DFT results

| Formula | Symmetry | Theory | Result |
|---|---|---|---|
| SnAg2MgSe4 | I-4 | GGA-PBEsol | calculated band gap 0.19 eV |
| Al3PtRu2 | P4/mmm | GGA-PBEsol | elastic constant C33 366.3 GPa; elastic constant C44 111.3 GPa; Drude plasma energy (mean over directions) 5.440 eV; Drude plasma energy (in the basal plane) 5.934 eV; Drude plasma energy (along c) 4.286 eV; resistivity times mean free path, ρλ (mean over directions) 11.12 10⁻¹⁶ Ω m² |